Calculated properties

| compound | symmetry | experiment | method | result |
|---|---|---|---|---|
| CaMgSi2P4 | I-4 | - | r²SCAN | density 2.39 g/cm³; energy above competing phases 65 meV/atom; cohesive energy 3.94 eV/atom |
| orthorhombic SnTe | #62 | SnTe (cubic, Fm-3m): density = 6.445 g/cm³ (298 K) | vdW-DF3-opt2 | density 6.44 g/cm³; energy above competing phases 26 meV/atom; states at Fermi level 0.01 per eV per atom |
| layered hexagonal AlN | - | AlN (wurtzite, P63mc): density = 3.25 g/cm³ (300 K), cohesive energy = 5.8 eV per atom | r2SCAN+rVV10 | density 3.52 g/cm³; energy above competing phases 107 meV/atom; cohesive energy 5.84 eV/atom |
| PbGaI5 | P4/n | - | r2SCAN+rVV10 | density 5.15 g/cm³; cohesive energy 2.51 eV/atom |
| tetragonal V2O5 | #85 | V2O5 (Pmmn): density = 3.36 g/cm³ (293 K), cohesive energy = 5.68 eV per atom (atomization enthalpy at 298 K, from measured heats, thermochemical cycle) | r2SCAN+rVV10 | density 3.58 g/cm³; energy above competing phases -63 meV/atom; cohesive energy 5.95 eV/atom |
| TlHBr2 | I4/mcm | - | r2SCAN+rVV10 | density 5.65 g/cm³; energy above competing phases -8 meV/atom; cohesive energy 2.53 eV/atom |
| orthorhombic NOF | #19 | NOF (solid): density = 1.719 g/cm³ | r2SCAN+D4 | density 1.93 g/cm³; energy above competing phases -22 meV/atom |
| hexagonal Li2TcSi3 | #194 | - | r²SCAN | density 3.70 g/cm³; energy above competing phases 172 meV/atom; cohesive energy 4.12 eV/atom; states at Fermi level 0.43 per eV per atom |
| Mo2O6·H2O | R3 | - | r2SCAN+rVV10 | density 3.48 g/cm³; energy above competing phases 25 meV/atom; cohesive energy 5.12 eV/atom |
| rhombohedral TlCdAsTe3 | #160 | - | r²SCAN | density 6.56 g/cm³; energy above competing phases 57 meV/atom; cohesive energy 2.37 eV/atom |
| VSb2 | I4/mcm | - | r2SCAN+D4 | density 7.75 g/cm³; states at Fermi level 0.48 per eV per atom |
| tetragonal CaPtP | #109 | - | GGA-PBEsol | density 7.70 g/cm³; states at Fermi level 0.32 per eV per atom |
| trigonal Lu4NH4 | #164 | - | GGA-PBE | density 10.00 g/cm³; energy above competing phases 33 meV/atom; cohesive energy 4.25 eV/atom; states at Fermi level 0.18 per eV per atom |
| orthorhombic ZrIrSn | #62 | - | r²SCAN | density 11.33 g/cm³; energy above competing phases 76 meV/atom; cohesive energy 6.09 eV/atom; states at Fermi level 0.55 per eV per atom |
| tetragonal MgGa2SiN4 | #121 | - | r²SCAN | density 4.70 g/cm³; energy above competing phases 29 meV/atom; cohesive energy 4.88 eV/atom |
| cubic perovskite SrIrO3 | Pm-3m | - | r²SCAN | density 8.77 g/cm³; energy above competing phases 143 meV/atom; cohesive energy 5.19 eV/atom; states at Fermi level 0.49 per eV per atom |
| orthorhombic ScPdZn | #63 | - | r²SCAN | density 7.03 g/cm³; energy above competing phases -42 meV/atom; cohesive energy 3.94 eV/atom; states at Fermi level 0.53 per eV per atom |
| Li3Rh | P-3m1 | - | r2SCAN+D4 | density 3.71 g/cm³; energy above competing phases 39 meV/atom; states at Fermi level 0.29 per eV per atom |
| Tl2TeO3 | P21/c | - | r2SCAN+rVV10 | density 8.05 g/cm³; energy above competing phases 7 meV/atom; cohesive energy 3.64 eV/atom |
| monoclinic Rb2Sr2Zn2Te7 | #12 | - | r2SCAN+rVV10 | density 4.95 g/cm³; energy above competing phases 51 meV/atom; cohesive energy 3.11 eV/atom |
| LiMoIr6 | P-6m2 | - | r²SCAN | density 18.63 g/cm³; energy above competing phases 74 meV/atom; cohesive energy 6.45 eV/atom; states at Fermi level 0.60 per eV per atom |
| tetragonal CaCdSb2 | #129 | - | r2SCAN+rVV10 | density 6.06 g/cm³; energy above competing phases 21 meV/atom; cohesive energy 2.90 eV/atom; states at Fermi level 0.19 per eV per atom |
| tetragonal Pb2OF2 | #115 | Pb2OF2 (phase not stated): density = 8.16 g/cm³ (tetragonal) | r²SCAN | density 8.05 g/cm³; energy above competing phases 271 meV/atom; cohesive energy 3.82 eV/atom |
| rhombohedral LiAsCl6 | #148 | - | r2SCAN+rVV10 | density 2.79 g/cm³; energy above competing phases 70 meV/atom; cohesive energy 2.53 eV/atom |
| tetragonal ZnTa2O6 | #136 | - | r2SCAN+D4 | density 8.47 g/cm³ |
| rhombohedral LiIrPtAl | #160 | - | r²SCAN | density 13.50 g/cm³; energy above competing phases 66 meV/atom; cohesive energy 5.30 eV/atom; states at Fermi level 0.25 per eV per atom |
| monoclinic NaHfF5 | #15 | - | r²SCAN | density 4.30 g/cm³; energy above competing phases 79 meV/atom; cohesive energy 5.43 eV/atom |
| orthorhombic LuSeCl | #59 | - | r2SCAN+D4 | density 5.84 g/cm³; energy above competing phases 8 meV/atom |
| trigonal Cs3Sn2Br9 | #156 | - | r2SCAN+rVV10 | density 4.48 g/cm³; energy above competing phases 6 meV/atom; cohesive energy 3.03 eV/atom |
| rhombohedral KCdSb3O6 | #146 | - | r²SCAN | density 4.57 g/cm³; energy above competing phases 198 meV/atom; cohesive energy 3.71 eV/atom |
| rhombohedral Rb2CaSn3O8 | #166 | - | r²SCAN | density 4.76 g/cm³; energy above competing phases 37 meV/atom; cohesive energy 4.60 eV/atom |
| rhombohedral K2Pb2O3 | #155 | K2Pb2O3 (cubic, I213): density = 5.98 g/cm³ | r²SCAN | density 5.69 g/cm³; energy above competing phases 37 meV/atom; cohesive energy 3.65 eV/atom |